First-principles data

La2PbI2 in R-3m, no. 166, two-dimensional (2D) nanosheet, 2 layers thick by HSE06+D3 => nearest-neighbor distance averaged over all atoms 3.264 Å, thickness d from the bottommost to the topmost atom 18.43 Å, average layer spacing d_avg 10.93 Å
AcLaS4 in Cm, no. 8, (010) face, film 10.3 angstroms in thickness by HSE06 => calculated direct band gap 3.026 eV
Al2Te3 in I4_1md, no. 109, neutral vacant Te site (3-fold site), 40 atoms/cell by HSE06 => calculated width of the largest electronic gap close to E_F 1.585 eV, calculated energy separation between the highest filled and lowest empty states 1.585 eV [experiment: undoped Al2Te3 (phase not stated): band gap 2.4 eV]
CuBiO2 in C2/m, no. 12, (010) face, film 9.0 angstroms in thickness by PBEsol => IP 4.21 eV